We ran r²SCAN on orthorhombic LaY2Ni (Cmcm, #63) and found that its average Bader volume of La is 32.4 Å3, its average Bader volume of Y is 25.2 Å3 and its average Bader volume of Ni is 30.5 Å3.
When tetragonal MnFe3 (I4/mmm, #139) is calculated with r²SCAN, the average Bader volume of Mn is 11.6 Å3 and the average Bader volume of Fe is 12.5 Å3.
We ran r²SCAN on tetragonal ZrNbBi (I4/mmm, #139) and found that its average Bader volume of Zr is 17.4 Å3, its average Bader volume of Nb is 18.8 Å3 and its average Bader volume of Bi is 31.2 Å3.
When tetragonal AcRuAsH (P4/nmm, #129) is calculated with r²SCAN, the average Bader volume of Ac is 24.5 Å3, the average Bader volume of Ru is 17.8 Å3, the average Bader volume of As is 21.7 Å3 and the average Bader volume of H is 10.3 Å3.
When tetragonal Cs3Ta2OCl10 (I4/mmm, #139) is calculated with r²SCAN+rVV10, the average Bader volume of Cs is 36.1 Å3, the average Bader volume of Ta is 11.1 Å3, the average Bader volume of O is 15.0 Å3 and the average Bader volume of Cl is 31.7 Å3.
When orthorhombic Sc6Pt5 (Immm, #71) is calculated with r²SCAN, the average Bader volume of Sc is 10.9 Å3 and the average Bader volume of Pt is 28.3 Å3.
When tetragonal Ta3NbFe2 (P4/mmm, #123) is calculated with r²SCAN, the average Bader volume of Ta is 16.2 Å3, the average Bader volume of Nb is 16.4 Å3 and the average Bader volume of Fe is 14.6 Å3.
When NaCa2InF8 (Pmmm) is calculated with r²SCAN, the average Bader volume of Na is 8.1 Å3, the average Bader volume of Ca is 11.4 Å3, the average Bader volume of In is 10.9 Å3 and the average Bader volume of F is 14.2 Å3.
When hexagonal Hf2IrAl3 (P63/mmc, #194) is calculated with r²SCAN, the average Bader volume of Hf is 15.8 Å3, the average Bader volume of Ir is 33.6 Å3 and the average Bader volume of Al is 11.5 Å3.
We ran r²SCAN on orthorhombic Cd7P10 (Fdd2, #43) and found that its average Bader volume of Cd is 20.8 Å3 and its average Bader volume of P is 22.6 Å3.
When tetragonal MgTi2Ir2CuAl2 (P-4m2, #115) is calculated with r²SCAN, the average Bader volume of Mg is 5.2 Å3, the average Bader volume of Ti is 9.9 Å3, the average Bader volume of Ir is 30.9 Å3, the average Bader volume of Cu is 14.1 Å3 and the average Bader volume of Al is 7.4 Å3.
When tetragonal ScCo4Ge6 (I-42m, #121) is calculated with r²SCAN, the average Bader volume of Sc is 11.2 Å3, the average Bader volume of Co is 12.4 Å3 and the average Bader volume of Ge is 16.6 Å3.
We ran r²SCAN on Ir3ZnGa2 (P4/mmm) and found that its average Bader volume of Ir is 17.8 Å3, its average Bader volume of Zn is 9.6 Å3 and its average Bader volume of Ga is 9.5 Å3.
When orthorhombic RbAgZnTe2 (Cmme, #67) is calculated with r²SCAN+rVV10, the average Bader volume of Rb is 31.3 Å3, the average Bader volume of Ag is 26.4 Å3, the average Bader volume of Zn is 16.0 Å3 and the average Bader volume of Te is 44.4 Å3.
We ran r²SCAN+rVV10 on C20H22N8Pd (P-1) and found that its average Bader volume of Pd is 17.3 Å3, its average Bader volume of C is 9.2 Å3, its average Bader volume of N is 13.4 Å3 and its average Bader volume of H is 6.7 Å3.
We ran r²SCAN on rhombohedral SrIr3Si7 (R-3c, #167) and found that its average Bader volume of Sr is 14.8 Å3, its average Bader volume of Ir is 21.8 Å3 and its average Bader volume of Si is 13.0 Å3.
We ran r²SCAN on hexagonal Hf3C2S (P63/mmc, #194) and found that its average Bader volume of Hf is 11.9 Å3, its average Bader volume of C is 14.2 Å3 and its average Bader volume of S is 20.6 Å3.
When cubic Sc3InO (Pm-3m, #221) is calculated with r²SCAN, the average Bader volume of Sc is 12.5 Å3, the average Bader volume of In is 37.4 Å3 and the average Bader volume of O is 12.3 Å3.
When monoclinic K3SiSe3 (C2/m, #12) is calculated with r²SCAN+rVV10, the average Bader volume of K is 22.6 Å3, the average Bader volume of Si is 11.2 Å3 and the average Bader volume of Se is 43.7 Å3.
We ran r²SCAN on tetragonal KY2Ti2O5S2 (P4/mmm, #123) and found that its average Bader volume of K is 21.3 Å3, its average Bader volume of Y is 13.1 Å3, its average Bader volume of Ti is 8.3 Å3, its average Bader volume of O is 14.8 Å3 and its average Bader volume of S is 32.1 Å3.
When orthorhombic Ce2IrPdGe4 (Amm2, #38) is calculated with r²SCAN, the average Bader volume of Ce is 21.4 Å3, the average Bader volume of Ir is 22.6 Å3, the average Bader volume of Pd is 20.0 Å3 and the average Bader volume of Ge is 19.6 Å3.
We ran r²SCAN+rVV10 on orthorhombic Sr3Rh2Sb3 (Cmcm, #63) and found that its average Bader volume of Sr is 19.9 Å3, its average Bader volume of Rh is 25.7 Å3 and its average Bader volume of Sb is 33.1 Å3.
When monoclinic Zr6Rh2N (C2/m, #12) is calculated with r²SCAN, the average Bader volume of Zr is 17.4 Å3, the average Bader volume of Rh is 26.2 Å3 and the average Bader volume of N is 12.5 Å3.
When orthorhombic Mg2Ga5Al (Pbam, #55) is calculated with r²SCAN, the average Bader volume of Mg is 6.2 Å3, the average Bader volume of Ga is 22.4 Å3 and the average Bader volume of Al is 17.0 Å3.
When orthorhombic Sr(AsF3)(AsF6)2 (P212121, #19) is calculated with r²SCAN, the average Bader volume of Sr is 16.6 Å3, the average Bader volume of As is 9.3 Å3 and the average Bader volume of F is 15.5 Å3.
When ScInGa2 (P4/mmm) is calculated with r²SCAN, the average Bader volume of Sc is 11.9 Å3, the average Bader volume of In is 22.3 Å3 and the average Bader volume of Ga is 20.6 Å3.
We ran r²SCAN+U on monoclinic Sr2InPuO6 (P21/c, #14) and found that its average Bader volume of Sr is 16.7 Å3, its average Bader volume of In is 11.6 Å3, its average Bader volume of Pu is 14.4 Å3 and its average Bader volume of O is 14.4 Å3.
We ran r²SCAN on tetragonal TiMnRh4Zn2 (P4/mmm, #123) and found that its average Bader volume of Ti is 8.9 Å3, its average Bader volume of Mn is 10.2 Å3, its average Bader volume of Rh is 17.1 Å3 and its average Bader volume of Zn is 10.9 Å3.
When tetragonal Y4CuAl3 (P4/mmm, #123) is calculated with r²SCAN, the average Bader volume of Y is 17.5 Å3, the average Bader volume of Cu is 24.5 Å3 and the average Bader volume of Al is 29.5 Å3.
When PdSbO4 (Pnc2) is calculated with r²SCAN, the average Bader volume of Pd is 12.4 Å3, the average Bader volume of Sb is 9.0 Å3 and the average Bader volume of O is 11.7 Å3.
We ran r²SCAN on orthorhombic PtInTe (Pca21, #29) and found that its average Bader volume of Pt is 23.9 Å3, its average Bader volume of In is 20.2 Å3 and its average Bader volume of Te is 26.6 Å3.
When hexagonal Y3PdGa3Ge2 (P-62m, #189) is calculated with r²SCAN, the average Bader volume of Y is 15.9 Å3, the average Bader volume of Pd is 21.8 Å3, the average Bader volume of Ga is 18.9 Å3 and the average Bader volume of Ge is 26.2 Å3.